First-principles data

Formula & Space group & System & Theory & Remark & Result \\
\hline
anhydrite (CaSO4) & Cmcm & Cl on O's site, site 8g at 0.17 0.51 0.25 & r²SCAN with HSE06 band edges & - & E(0/1−) - E$_{VBM}$ 3.93 eV; E$_{CBM}$ - E(0/1−) 4.17 eV \\
2H-molybdenum diselenide & - & interstitial Se & HSE06 & further charges may be stable & E(0/2−) - E$_{VBM}$ 1.41 eV; E$_{CBM}$ - E(0/2−) 0.01 eV \\
β-Ga2O3 & C2/m & Mg on Ga's site next to interstitial H & PBE0 & - & E(1+/0) - E$_{VBM}$ 0.88 eV \\
strontium selenite & P2$_{1}$/m & F-on-O substitution, Wyckoff 2e, x = 0.83, y = 0.25, z = 0.89 & r²SCAN with HSE06 band edges & - & E(1+/0) - E$_{VBM}$ 2.70 eV; E$_{CBM}$ - E(1+/0) 2.45 eV; E(0/1−) - E$_{VBM}$ 2.91 eV; E$_{CBM}$ - E(0/1−) 2.24 eV \\
As2SeS2 & P21/c & Sn on As's site, site 4e at 0.29 0.67 0.98 & HSE06 & - & E(1+/0) - E$_{VBM}$ 0.24 eV; E$_{CBM}$ - E(1+/0) 1.55 eV; E(0/1−) - E$_{VBM}$ 0.75 eV; E$_{CBM}$ - E(0/1−) 1.04 eV \\
Ca2Al2Sn2O9 & Pbcn & Ga on Sn's site & r²SCAN with HSE06 band edges & - & E(0/1−) - E$_{VBM}$ 1.69 eV; E$_{CBM}$ - E(0/1−) 3.15 eV \\
Er2MgSe4 & Fd-3m & interstitial H & DD-RSH-CAM & 4f levels left out & E(1+/1−) - E$_{VBM}$ 1.81 eV; E$_{CBM}$ - E(1+/1−) 0.82 eV \\
Cu$_{2}$InAlTe$_{4}$ & I$\bar{4}$ & N-on-Te substitution & HSE06 & - & E(0/1−) - E$_{VBM}$ 0.05 eV; E$_{CBM}$ - E(0/1−) 1.50 eV \\